DFT-LDA predicts that Al₄N₃P in #215 (at 16 GPa) has a calculated band gap of 0.00 eV.